tetragonal Pb₂TiNbO₆ (P4/mmm) by SevenNet-l3i5 (machine-learned potential) → volume per atom 13 A^3/atom